Formula; Symmetry; Case; Method; Result
KIrTeSe; C2/m; -; LAK; directional harmonic mean hole mass ⟨1/mh*⟩⁻¹ 1.001 m0
cubic Al₂IrCr; No. 225; neutral aluminum-site vacancy (V_Al), 32-atom cell; HSE06; "electronic density of states near the Fermi level (within about 0.4 eV) 0.162 states/eV per atom; spin polarisation near the Fermi level 12.13 %; net spin magnetic moment per cell 25.76 μ_B; maximum spin magnetic moment on a single atom 3.431 μ_B"